First-principles data

Within r2SCAN on HSE06 geometries, a nearest-neighbor Sr_Hf–H_i pair in baddeleyite-type HfO2 (charge 0, spin 1/2, about C1 symmetry, nucleus: Hf with 7 O at 2.03 to 2.28 Å, 3.91 Å from the atom with the most spin) (remark: this charge is never the stable one; the isotropic part lacks core polarization) is found to have an A_iso(¹⁷⁷Hf) of 6.00 MHz and a ¹⁷⁷Hf anisotropic hyperfine parameter b (A∥ = a + 2b) of 3.53 MHz.